DFT results

hydroxylated α-Al2O3(0001), with 15.3 bridging OH per nm², ordered monolayer of the aminosilane C15H35NSi (O-H* + R-SiMe2(NMe2) → O-SiMe2R* + HNMe2, R = undecyl), 2.04 molecules per nm², 2 per cell
functional: optB88-vdW on rev-vdW-DF2 geometries
remark: not checked against measurements
SAM formation energy per molecule vs the unfunctionalized surface and gas-phase precursor (negative if exothermic): -1.39 eV

pair of neutral Ca and Pt atoms in vacuum, lowest-energy electronic solution found, head-on encounter, energy as ECM
functional: scalar-relativistic ωB97M-V
remark: not checked against measurements; lacks spin-orbit coupling, which matters here
closest-approach distance at 1 eV: 1.761 Å
closest-approach distance at 3 eV: 1.682 Å
closest-approach distance at 10 eV: 1.524 Å
closest-approach distance at 30 eV: 1.326 Å
closest-approach distance at 100 eV: 1.078 Å